First-principles data

| Crystal | Space group | Theory | Result |
|---|---|---|---|
| TaAs | I41md | SevenNet-0+D3(BJ) (machine-learned potential) | average volume per atom 17 Å^3/atom |
| PtIr | Pmmn | HSE06 | calculated E_gap 0.0 eV |